DFT results

compound & symmetry & system & theory & remark & result & experimental value \\
\hline
GaRuO$_{4}$ & #65 & - & r2SCAN meta-GGA & - & largest atomic moment 1.51 μB; magnetisation 0.00 T; lead of parallel spins over the best other order -31 meV per magnetic atom & - \\
NdWN$_{3}$ & #33 & - & r2SCAN meta-GGA & - & volume 12.6 Å³ per atom & - \\
Gd$_{2}$Ge$_{2}$O$_{7}$ & #227 & - & HSE06, on the structure from r²SCAN, of the electrons alone, at long wavelengths & - & birefringence 0.000; refractive index 2.014 & Gd2Ge2O7 (phase not stated): refractive index 1.922 \\
V$_{2}$Mo & #164 & - & r2SCAN meta-GGA & - & resistivity at 300 K of a square wire 8 nm wide in r2SCAN 23.8 μΩ cm & - \\
RuP3 & Im-3 & (100) surface & r2SCAN meta-GGA & - & surface energy 0.87 J/m² & - \\
LuGaO$_{3}$ & #185 & - & r2SCAN meta-GGA & - & calculated least direct gap 3.35 eV & - \\
Os$_{2}$AlSi$_{2}$ & #139 & - & vdW-DF-cx & the magnetic order is undecided & magnetic moment 0.15 μB per atom & - \\
LaHfTaO6 & Pna21 & - & r²SCANh & - & calculated band gap 5.52 eV & - \\